Calculated properties

Crystal, Symmetry, System, Functional, Remark, Result
CaMgYZn, P4mm, -, DFT-PBEsol, without LO-TO splitting, highest-frequency Γ mode without LO–TO splitting 208 cm^-1
monoclinic La₁₂AsPS₁₀, C2/m, -, DFT-r2SCAN, -, cell volume per atom 26 Å³/atom
tetragonal CoCu₈, I4/mmm, "(001) face, d_slab = 3.6 Å", DFT-HSE06, -, spin polarization near the Fermi level -4.65 %; largest atomic spin magnetic moment 2.026 μ_B
rhombohedral MgNi₄Ga₃, R3̄m, "(101̄0) face, d_slab = 4.7 Å", r2SCAN+rVV10, "doubtful: the cells may differ in a second way, such as a distortion that only some of them made, so their differences needn't come from the stated change", mean density of states in a window of roughly ±0.2 eV centred on E_F 0.585 states/eV per atom
monoclinic K₂H₂FeOF₅, C2/c, "neutral O self-interstitial, 44-atom supercell", r2SCAN+rVV10, -, calculated maximum gap around the Fermi energy 2.108 eV; calculated ε(lowest unoccupied) − ε(highest occupied) 2.108 eV
orthorhombic ZrNiGe, Pnma, -, DFT (LDA), -, mean density of states in a window of roughly ±0.4 eV centred on E_F 0.493 states/eV per atom
cubic TiV₂Mo, Fm3̄m, -, HSEsol, -, mean density of states in a window of roughly ±0.2 eV centred on E_F 1.403 states/eV per atom; mean Fermi velocity ⟨v_F⟩ 4.405 10⁵ m/s
orthorhombic La₂Ni₃Au₄, Fmmm, -, DFT (LDA), -, calculated band-gap energy 0.0 eV
BaAuSb, P63/mmc, "Y substituting for Ba, 1 in 8", DFT (LDA), -, calculated ε(lowest unoccupied) − ε(highest occupied) 0.000 eV
HfGe2BiO8, I-4m2, "(100) surface, 6.8 Å film", r2SCAN+D3(BJ), -, surface energy per unit area 1.0 J/m2
tetragonal SrAg₂Al₂, P4/nmm, "(110) face, d_slab = 8.8 Å", r2SCAN+SOC, -, mean density of states in a window of roughly ±0.2 eV centred on E_F 0.502 states/eV per atom
monoclinic ordered Hf₀.₅Zr₂.₅C₂, C2/m, "(100) face, d_slab = 13.9 Å", DFT-r2SCAN, -, work function Φ 3.0 eV